Calculated properties

Compound & Symmetry & System & Functional & Remark & Result \\
\hline
2H-molybdenum(IV) selenide & P6$_3$/mmc & palladium dopant on a molybdenum site, sublattice concentration 1/8 & r2SCAN+D3(BJ) & doubtful & net spin moment of the cell 0.375 μB; largest spin moment on one atom 0.365 μB \\
RuOs3Te4Se4 & C2/m & - & DFT-r2SCAN & - & density 9.813 g/cm³; mean distance to the nearest neighbour 2.541 Å; lattice constant a 10.32 Å; lattice constant b 7.899 Å; lattice constant c 7.863 Å; β of the conventional cell 127.7 ° \\
BiSbOS$_2$ & P4/nmm & phosphorus dopant on a sulfur site (1-fold site), with 25% phosphorus & HSE06+D3(BJ) & doubtful & net spin moment of the cell 1 μB; largest spin moment on one atom 0.341 μB \\
TaWSi & Pnma & Mo substituting for Ta, 1 in 8 & DFT (LDA) & - & density of states within about 0.4 eV of the Fermi level 0.610 states/eV per atom \\
RuAgF$_6$ & R-3 & neutral ruthenium vacancy, cell size N$_{atoms}$ = 32 & PBEsol+SOC & - & net spin moment of the cell 7.94 μB; largest spin moment on one atom 1.884 μB; largest orbital moment on one atom, in size 0.037 μB \\
IrAsTe & P213 & (001) surface, 15.4 Å film & DFT-HSE06 & - & electron affinity 4.38 eV \\
KGeNO & Pca21 & (100) surface, 14.4 Å film & DFT-HSE06 & - & surface energy 0.88 J/m2 \\
iron tetraphosphide(110) & C222$_1$ & 8.9-Å-thick slab & DFT-r2SCAN & - & mean distance to the nearest neighbour 2.161 Å; distance between the film's outermost nuclei 8.026 Å; shortest distance between two atoms 2.057 Å \\